Computed values

## GeS, free-standing 2D crystal
rev-vdW-DF2 results
electron affinity: 3.47 eV

## Sb2Te3, sheet, +1% biaxial strain in its plane
revPBE+D3(BJ) results
electron affinity: 4.09 eV

## InS, free-standing 2D crystal, +1.5% uniaxial strain in its plane, at right angles to a shortest lattice vector
DFT-PBE results
electron affinity: 4.73 eV

## Sn<sub>3</sub>Se<sub>4</sub>S<sub>2</sub>, free-standing 2D crystal, +1% uniaxial strain in its plane, at right angles to a shortest lattice vector
DFT-PBE results
electron affinity: 5.31 eV

## Al<sub>2</sub>SeS, free-standing 2D crystal, -2% biaxial strain in its plane
DFT (r2SCAN) results
electron affinity: 3.92 eV

## Hf3S4Se2, sheet
hybrid DFT (HSE06) results
electron affinity: 4.84 eV

## WSeTe, sheet
DFT-PBEsol results
electron affinity: 3.45 eV

## HfNI, free-standing 2D crystal
DFT-PBE results
electron affinity: 4.06 eV